Computed values

At the r2SCAN+D3(BJ) level, an In-on-Ag substitution in orthorhombic silver mercury tin selenide (Ag2HgSnSe4) (Pmn2_1) (1 in 8) shows a calculated gap between filled and empty levels of 0.198 eV. At the r²SCAN level, the (11-20) face of trigonal lutetium oxyselenide (P-3m1) (3.7 Å film) shows an ionization potential of 5.20 eV. At the r²SCAN level, a neutral Y vacancy (next to 6 S) in Y3SeS2 (P-3m1) (24-atom cell) shows a mean outward shift of the defect site's first shell of neighbours of 0.020 Å and a largest shift of a host atom of 0.071 Å. At the PBEsol level, Hf5ZrRu6 (Cmmm) shows a bulk modulus of 211 GPa. At the rVV10 level, an ultrathin sheet of monoclinic molybdenum vanadium telluride (MoVTe4) (Cm) (2 layers) shows a density of states within about 0.2 eV of the Fermi level of 0.560 states/eV per atom. According to r²SCAN, the (1 0 1) face of tetragonal calcium iron silicide (CaFe2Si2) (I4/mmm) (3.6 Å film) has a surface energy of 1.68 J/m2. At the LDA level, the (101) surface of Au8Al (I4/mmm) (10.8 Å film) shows a work function of 5.36 eV. According to LDA, the (1 1 0) face of cubic titanium iridium cobalt silicide (TiIrCoSi) (F-43m) (4.2 Å film) (remark: not the ground state; doubtful: it includes the strain energy of another functional's geometry) has a surface energy of 1.95 J/m2. At the PBEsol level, MnSn4Te5 (I4) (remark: not the ground state) shows a shear modulus (Hill average) of 25.27 GPa, a Young's modulus (Hill average) of 63.75 GPa, an elastic constant C11 of 110.2 GPa, an elastic constant C12 of 25.59 GPa, an elastic constant C13 of 6.72 GPa and an elastic constant C33 of 104.4 GPa. According to HSE06, the (1 0 0) face of tetragonal Y2Pd2In intermetallic (P4/mbm) (3.8 Å film) has a work function of 3.21 eV. According to LDA, the (110) surface of Ti4CuGa5 (P4/m) (17.5 Å film) (remark: doubtful: it includes the strain energy of another functional's geometry) has a surface energy of 2.26 J/m2. At the r²SCAN level, the (11-20) face of rhombohedral ordered Mg0.2Cd0.8Te (R3m) (6.9 Å film) shows an ionization potential of 5.58 eV. According to PBEsol, hexagonal hafnium molybdenum silicide (HfMoSi) (P-62m) has a density of states within about 0.4 eV of the Fermi level of 0.856 states/eV per atom. According to r2SCAN+D3(BJ)-ATM, Au4In3Sb (Pmm2) has a volume of 21.2 Å³/atom. At the r2SCAN+D3(BJ)-ATM level, a neutral As vacancy (4-fold site) in KMg2Cd2As3 (R-3m) (32-atom cell) (remark: doubtful: the moment doesn't fit the electron count, so bands are partly filled on this k-mesh) shows a calculated gap between filled and empty levels of 0.000 eV. According to r2SCAN+SOC, the (1 1 0) face of tetragonal MoRh intermetallic (P4/mmm) (7.7 Å film) has a density of states within about 0.2 eV of the Fermi level of 1.053 states/eV per atom. At the r2SCAN+SOC level, Sn substituting for Mo in MoN (P3m1) (1 in 18) shows a density of states within about 0.4 eV of the Fermi level of 0.538 states/eV per atom. At the r²SCAN level, monoclinic Sc5GeSe5 (C2/m) shows a calculated band gap of 0.00 eV. At the LDA level, a neutral O vacancy defect in tetragonal lithium hydroxide (P4/nmm) (24-atom cell, from the pure elements) (remark: doubtful: it includes the strain energy of another functional's geometry) shows a formation energy of 4.58 eV. According to HSE06, a slab cut parallel to the (110) plane of NbRhAl2 intermetallic (about 8 Å thick (on the ordered crystal's own axes), with Ru for the outermost Al) has a density of states within about 0.2 eV of the Fermi level of 0.561 states/eV per atom. At the r2SCAN+rVV10 level, Cu substituting for Li in LiYW2O8 (P2/c) (1 in 4) shows a calculated widest gap near the Fermi level of 1.395 eV and a calculated gap between filled and empty levels of 1.395 eV. At the MS-B86bl level, a neutral Ga vacancy defect (site 6 of 8) in triclinic ordered GaAs0.375Sb0.625 (P1) (32-atom cell, from the pure elements) (remark: doubtful: it includes the strain energy of another functional's geometry) shows a formation energy of 2.33 eV. According to r²SCAN, monoclinic ordered Hf0.5Zr0.5Ir3Ge4 (Cm) has a density of 12.44 g/cm³, a mean distance to the nearest neighbour of 2.500 Å, a lattice constant a of 11.38 Å, a lattice constant b of 7.610 Å, a lattice constant c of 8.374 Å and a β of the conventional cell of 132.5 °. At the r2SCAN+rVV10 level, an ultrathin sheet of zirconium nitride chloride shows an electron affinity of 4.50 eV.